{"formula": "Si(100) (2×1) reconstructed surface with every dimer atom capped by one H", "case": "reaction Si-H* + Si2H6 → Si-SiH3* + SiH4, 1.18 nm² cell", "xc": "optB88-vdW//r2SCAN+rVV10", "remark": "r2SCAN+rVV10 missed its lab check on barriers", "activation barrier from the adsorbed state [eV]": 2.27, "transition-state energy relative to the separated reactants [eV]": 1.81}
{"formula": "W at the Σ11 (332)[1-10] symmetric tilt grain boundary in bcc Mo", "case": "substituting for Mo, 1.07 solute atoms per nm²", "xc": "r2SCAN + Landauer transport", "remark": "this method missed its lab check on pure metals' clean boundaries; the solute hardly binds there; the solute's site lies off the boundary plane; may not be converged", "change in specific resistance relative to the clean grain boundary [fΩ m²]": 0.007, "specific resistance (resistance × area) [fΩ m²]": 0.921, "electron reflection coefficient R (mean) [%]": 52.6, "Landauer conductance per unit area [×10¹⁵ S/m²]": 0.5706}
{"formula": "Cu_2 cluster on the clean NiAl(110) surface", "case": "lowest flat-lying form", "xc": "r2SCAN+rVV10", "minimum intra-cluster Cu-Cu bond length [angstrom]": 2.64, "shortest interatomic distance to Ni in the surface [angstrom]": 2.30, "Σq_Bader over the cluster atoms [e]": -0.58, "Hirshfeld net spin population N↑ − N↓ of the cluster [μ_B]": 0.0, "cluster–support adhesion energy, E_adh (gas-phase cluster fixed in the adsorbed geometry as reference, positive for binding) [eV]": 5.33}
{"formula": "gas-phase ion-pair formation e⁻ + SiCpCl → SiCp⁺ + Cl⁻ + e⁻", "xc": "CCSD(T)//ωB97X-D3(BJ)", "remark": "not checked against measurements", "thermodynamic threshold energy at 0 K [eV]": 5.91}
{"formula": "the gas-phase protolysis RuCp2 + HCOOH → Ru(HCOO)Cp + CpH", "xc": "PBE0-D3(BJ)//ωB97X-D3(BJ)", "remark": "the same calculation in ωB97M-V missed its lab check on transition metals' reaction enthalpies", "H(products) − H(reactants) at 298 K [kJ mol⁻¹]": 204.1}
{"formula": "amorphous InGaZnO4 with 6.9 OH per 100 Å² of surface", "case": "reaction Ru(tmm)(CO)3 → Ru(tmm)(CO)2* + CO (Ru(tmm)(CO)3 = tricarbonyl(trimethylenemethane)ruthenium) at a full inhibitor layer of butanethiol (bound by BuSH + OH* → C4H9S* + H2O; 5.2 per nm²), 1.16 nm² cell, gas at 10 Pa", "xc": "transition-state theory on HSE06-D3(BJ)//r2SCAN+rVV10", "remark": "not checked against measurements; from a constrained structure, not a true saddle; one patch of a glass that a learned potential made; the final products' energy is unknown; the slab has a lower form; with estimated vibrations", "log10(r_net / s⁻¹) per site at 150 °C, competing reactions neglected": -68.4, "log10(r_net / s⁻¹) per site at 250 °C, competing reactions neglected": -55.4, "log10(r_net / s⁻¹) per site at 350 °C, competing reactions neglected": -46.6}
{"formula": "gas-phase dissociative electron attachment e⁻ + Ru(C4H6) → Ru⁻ + 1,3-C4H6", "case": "ligand: butadiene", "xc": "r2SCAN-D4//ωB97X-D3(BJ)", "remark": "not checked against measurements; an atom's spin-orbit lowering may be too small", "thermodynamic threshold energy at 0 K [eV]": 1.60}
{"formula": "SiBr3I on the Mo/Si-terminated (110) surface of tetragonal MoSi2", "xc": "rev-vdW-DF2", "remark": "this method missed its lab check", "energy of adsorption (negative = exothermic) [eV]": -2.76, "formation energy ΔEf with respect to gaseous HBr, SiH4, HI and H2 [eV]": -5.66}
{"formula": "monoclinic gallium sesquioxide", "case": "substitutional P impurity at the O site, charge 0, spin 1/2, on the O site with 3 Ga at a mean 1.91 Å, about Cs symmetry, nucleus: Ga with 6 O at 1.94 to 2.08 Å, 4.51 Å from the atom with the most spin, mean of 2 alike", "xc": "r2SCAN on HSE06 geometries", "remark": "this charge is never the stable one", "⁶⁹Ga nuclear quadrupole coupling eQV_zz/h [MHz]": 10.9, "net spin within the atom's Voronoi cell [electrons]": 0.003}
{"formula": "Zn–Y pair (neutral atoms, isolated)", "case": "lowest electronic state found, spin-unrestricted", "xc": "scalar-relativistic r2SCAN", "2M_S at R = 2 Å": 3, "2M_S at R = 2.2 Å": 3, "2M_S at R = 2.4 Å": 3, "2M_S at R = 2.6 Å": 3}
{"formula": "OH elimination from gaseous NbO(OH)2⁺ yielding NbO(OH)⁺", "xc": "ωB97M-V//ωB97X-D3(BJ)", "remark": "not checked against measurements", "dissociation energy at 0 K [eV]": 4.97}
{"formula": "spinel nickel cobalt sulphide", "case": "r2SCAN structure", "xc": "DFT (r2SCAN)", "vF (Fermi-surface average) [×10⁵ m/s]": 3.34}
{"formula": "monoclinic HfO2", "sg": "P21/c", "case": "As on O's site, on the O site with 3 Hf neighbours at a mean 2.08 Å, net spin 0 μB at charge +3 and 1 μB at charge +2, in a metastable form at charge +3", "xc": "DD-r2SCAN", "remark": "it has rearranged away from the named sites; one charge is never the lowest (negative U); such values missed their lab check", "Eem^vert (e⁻ capture, initial q = +3) [eV]": 1.70, "vertical absorption energy for exciting an electron from the defect at charge +2 to the conduction band [eV]": 5.12}
{"formula": "wurtzite beryllium monoxide", "case": "substitutional C impurity at the Be site, charge -4, C relaxed off the site, like an interstitial beside a vacancy", "xc": "hybrid DFT (HSE06)", "minimum carbon–oxygen separation within the combined coordination environment of C and its starting site [angstrom]": 1.43, "radial force constant for the shortest C–O contact (counting O atoms neighbouring C or its unrelaxed site) [eV/Å²]": 25.8, "length of each of the 2 shortest C–Be contacts, counting neighbors of C and of its unrelaxed position [angstrom]": 1.65, "k_stretch(C–Be) for the 2 nearest Be neighbouring C or its starting site [eV/Å²]": 13.9, "distance r(C–Be) to the 3rd–4th nearest Be (counting atoms neighbouring C or its initial position) [angstrom]": 1.71, "longitudinal spring constant between carbon and its 3rd through 4th nearest beryllium atoms among the neighbors of its relaxed and initial positions [eV/Å²]": 9.0}
{"formula": "SiH4 adsorbate on a fluorinated m-ZrO2(-111) slab, 18.0 F atoms/nm²", "case": "coverage 0.75 per nm², intact", "xc": "RPA+rSE@PBEsol//r2SCAN+rVV10", "remark": "not checked against measurements; the surface is metastable, as it has a lower form", "adsorption energy, defined as E(adsorbate/surface) − E(surface) − E(free adsorbate) [eV]": -0.31}
{"formula": "TaCl5 adsorbed on bare CoSi2(111), ending in a Si-Co-Si trilayer", "case": "coverage 0.91 per nm², intact", "xc": "vdW-DF2", "remark": "at best metastable, as a reacted form is lower in r2SCAN+rVV10", "d_min(Ta_ads-Co_surf) [angstrom]": 2.65}
{"formula": "Ba-alloyed SrTiO3 perovskite with 1 Ba on the Sr sublattice per 4 formula units", "case": "(001) film at +2% biaxial strain, space group Pmm2, pseudocubic axes a ≤ b, single domain at 0 K and fixed strain", "xc": "r2SCAN+rVV10 with PBEsol's Born charges and ε∞", "remark": "this method missed its lab check; functionals give different space groups; for one orientation of the dopants; the cell is polar, so this may be a frozen ferroelectric's response; omits the quantum motion that keeps real SrTiO3 non-polar", "isotropic average of the static dielectric tensor": 68.0, "total (electronic + ionic) out-of-plane dielectric constant": 99.7, "εs along a": 52.2, "static relative permittivity along the b axis": 52.2, "static permittivity εc": 99.7}
{"formula": "the reaction CH2CHCH* → CHCHCH* + H* on Si-terminated MnP-type RhSi(011) (axes b < a < c)", "xc": "harmonic transition-state theory on RPBE//rev-vdW-DF2", "log10 kf(200 °C) in s⁻¹": 6.0, "log10 kf(300 °C) in s⁻¹": 7.2, "log10 kf(400 °C) in s⁻¹": 8.1, "lg(k_rev/s⁻¹) at 300 °C, site-normalised, unit coverages": 8.3}
{"formula": "Al9 Sr5", "sg": "R-3m", "case": "r2SCAN structure", "xc": "r2SCAN with spin–orbit coupling + Boltzmann transport with a constant relaxation time", "remark": "the same calculation in r2SCAN missed its lab check on Hall coefficients for a constant mean free path; so anisotropic that a polycrystal's value can lie far from the mean", "ordinary low-field Hall coefficient RH for B ∥ a at 295 K (negative for electrons) [×10⁻¹⁰ m³/C]": 5.51, "ordinary weak-field Hall coefficient at 295 K with the field along the c axis (negative for electron-like carriers) [×10⁻¹⁰ m³/C]": 5.17, "ordinary Hall coefficient R0 in the weak-field limit at 295 K, averaged over directions (negative for electron-like carriers) [×10⁻¹⁰ m³/C]": 5.40}
{"formula": "breaking of the silicon–oxygen bond of Si(OH)3-OSi(OH)3, a cluster mimicking SiO2, by the F⁻ anion with the NH4⁺ cation in water", "case": "3 further explicit waters, etchant at 1 mol/L, its parts already together, associative path", "xc": "LC-ωPBE-D3(BJ)/SMD//B3LYP-D4", "remark": "this method missed its lab check", "overall free-energy barrier ΔG‡ (25 °C, largest climb from the reactants or any earlier minimum) [kJ mol⁻¹]": 55.4, "log10 of the per-bond transition state theory rate in s⁻¹ at 25 °C with 1 M preformed etchant complex": 3.1}
{"formula": "AuAl2", "sg": "Fm-3m", "case": "O trapped at a vacancy of Au, O next to 3 Al", "xc": "r2SCAN+rVV10 on rescaled r2SCAN geometries", "remark": "not checked against measurements", "binding energy of interstitial oxygen to the vacancy excluding ZPE (positive for attraction) [eV]": 2.04, "zero-point-corrected vacancy binding energy E_bind of interstitial O (ZPE from r2SCAN, positive when binding is favorable) [eV]": 2.04}
{"formula": "a-Ga-Zn-O (cation ratio Ga:Zn = 1:5)", "case": "nearest metal to an H on metal at an O vacancy holding one H (charge -1; with two electrons trapped on metals)", "xc": "HSE06 ΔSCF on r2SCAN geometries", "remark": "not checked against measurements; a learned potential made the glass; without the cell's charged background, about 0.2 eV higher per unit of positive charge; some sites may ionize in a larger cell; most sites are probably less stable than at charge +1", "site-averaged Zn 2p CLS (5 Zn sites, site BE minus mean Zn BE in the defect-free film) [eV]": 0.02, "Zn 2p CLS (min. of 5 Zn sites, site BE minus average Zn BE in the defect-free film) [eV]": -0.40, "Zn 2p core-level binding energy shift relative to the Zn average in the defect-free film (maximum over 5 sites where the atom is Zn) [eV]": 0.43}
{"formula": "aq. reaction producing CH3COOH + SiF(OH)(SiH3)(OSiH3) from CH3C(O)OOH + SiF(OH)(SiH3)2", "case": "undissociated molecules at 1 mol/L in pure water, no explicit solvent", "xc": "LC-ωPBE-D3(BJ)/SMD//B3LYP-D4", "remark": "checked against only a few measurements", "free energy of reaction ΔGr (T = 25 °C) [kJ mol⁻¹]": -540.0}
{"formula": "clean TiN(100)", "case": "RuO4 adsorbed on a full inhibitor layer of butylamine (bound by BuNH2 → C4H10N* + ½ H2; 5.6 per nm²), 1.78 nm² cell", "xc": "transition-state theory on optB88-vdW//r2SCAN+rVV10", "remark": "not checked against measurements; with estimated vibrations", "Arrhenius E_des for intact molecular desorption at 250 °C [eV]": 2.13, "log10(k_des/s⁻¹) for molecular desorption at 150 °C": -7.6, "log10(k_des/s⁻¹) for molecular desorption at 250 °C": -2.7, "log10(k_des/s⁻¹) for molecular desorption at 350 °C": 0.5}
{"formula": "La–Lu pair (neutral atoms, isolated)", "case": "lowest electronic state found, spin-unrestricted", "xc": "scalar-relativistic r2SCAN", "S² expectation value at an internuclear distance of 0.4 Å": 0.00, "S² expectation value at an internuclear distance of 0.45 Å": 0.00, "S² expectation value at an internuclear distance of 0.5 Å": 2.00, "S² expectation value at an internuclear distance of 0.6 Å": 1.00, "S² expectation value at an internuclear distance of 0.7 Å": 1.00, "S² expectation value at an internuclear distance of 0.8 Å": 2.01}
{"formula": "CH3Cl/NiSi2(111) (Si-terminated)", "xc": "r2SCAN+rVV10//rev-vdW-DF2", "remark": "the same calculation in rev-vdW-DF2 missed its lab check", "energy of adsorption (negative = exothermic) [eV]": -0.26, "formation energy relative to CH4(g), HCl(g) and H2(g) [eV]": 0.68}
{"formula": "a-In-Zn-O (cation ratio In:Zn = 1:1)", "case": "In atom (bonded to 5 O; to 6 O without the defect; 2.06 Å from the defect) at an O vacancy (charge 0; the missing O was bonded to 2 In and 1 Zn; nearest metals Zn at 1.7 Å, In at 1.7 Å, In at 2.1 Å, In at 3.2 Å and In at 3.4 Å)", "xc": "LAK on r2SCAN geometries", "remark": "such values missed their lab check, which had only other elements; a learned potential made the glass", "¹¹⁵In NQCC (C_Q) [MHz]": -250}
{"formula": "reaction SiCl* + H* → HCl* + Si* on Si-terminated C49-TiSi2(021) (axes a < c < b)", "xc": "harmonic transition-state theory on rev-vdW-DF2", "remark": "this method missed its lab check on barriers", "log10 of the forward rate constant in s⁻¹ at 200 °C, per site at unit coverages": -4.6, "log10 of the forward rate constant in s⁻¹ at 300 °C, per site at unit coverages": -1.5, "log10 of the forward rate constant in s⁻¹ at 400 °C, per site at unit coverages": 0.7, "lg(k_rev/s⁻¹) at 300 °C, site-normalised, unit coverages": 10.2}
{"formula": "gaseous SnOCl", "case": "name: chlorooxotin", "xc": "ωB97X-D3(BJ)", "distance between the tin and oxygen atoms [angstrom]": 1.986, "distance between the tin and chlorine atoms [angstrom]": 2.346, "angle subtended at Sn by Cl and O [deg]": 93}
{"formula": "amorphous SiO2 with 4.1×10¹⁴ OH/cm²", "case": "reaction O-H* + AlMe2(OiPr) → O-AlMe(OiPr)* + CH4 (first ligand exchange), 1.45 nm² cell", "xc": "transition-state theory on RPBE//r2SCAN+rVV10", "remark": "r2SCAN+rVV10 missed its lab check on barriers; one patch of a glass that a learned potential made; the reference surface relaxed to a lower form", "log10[k(100 °C)/s⁻¹], starting from the adsorbed state": 11.7}
{"formula": "reaction Ti(CH3NCH2)(N(CH3)2)2(Cp)* → Ti(N(CH3)2)2(Cp)* + CH3NCH2* on Al-terminated γ-TiAl(110)", "xc": "harmonic transition-state theory on rev-vdW-DF2", "remark": "this method missed its lab check on barriers; the program warned about an electronic state", "log10 kf(200 °C) in s⁻¹": 7.8, "log10 kf(300 °C) in s⁻¹": 8.5, "log10 kf(400 °C) in s⁻¹": 8.9, "lg(k_rev/s⁻¹) at 300 °C, site-normalised, unit coverages": -2.7}
{"formula": "gas-phase dissociative electron attachment e⁻ + SiMe(vinyl) → Si(vinyl)⁻ + CH3", "xc": "B2GP-PLYP-D3(BJ)//ωB97X-D3(BJ)", "remark": "not checked against measurements", "thermodynamic threshold energy at 0 K [eV]": 2.07}